Calculated properties

a 3-atom Sn cluster on bare TiN(111), ending in Ti, unreacted with the surface by r²SCAN+rVV10 (remark: this method missed its lab check; a much lower form may have been missed; the program warned about an electronic state; the slab's magnetism may be an artefact) → energy of the heaped or upright form less the flat-lying form 5.52 eV
CuAu-I Ga₀.₅Al₀.₅As, Pb-on-Ga substitution, an ordered alloy by r2SCAN → Bader charge on Pb for defect charge state q = +1 0.61 e, Bader charge on Pb for defect charge state q = 0 0.59 e, Bader charge on Pb for defect charge state q = -1 0.59 e
SiO₂ on (001)-oriented Si₀.₇₅Ge₀.₂₅ strained to match the silicon lattice, Si atom (bonded to 3 Si at 2.36 to 2.62 Å and 1 Ge at 2.41 Å; 2.2 Å from the defect's centre; 3.3 Å into the Si0.75Ge0.25 from the interface) at a Si vacancy (charge -2; 4.8 Å into the Si0.75Ge0.25 from the interface) in a stack by HSE06 ΔSCF (remark: atoms' shifts narrowly missed their lab check; one small model of the interface; the alloy is an ordered stand-in; the frozen core made Si's shifts 12% too large in test molecules) → Si 2p BE shift (reference: mean line position inside defect-free Si₀.₇₅Ge₀.₂₅) -0.99 eV
scission of surface-bound Al(CH₂CHCH₂)I into surface-bound AlI and CH₂CHCH₂ on the Al/Ir termination of IrAl(110) by optB88-vdW//rev-vdW-DF2 (remark: the same calculation in rev-vdW-DF2 missed its lab check) → activation energy from the adsorbed reactant 0.39 eV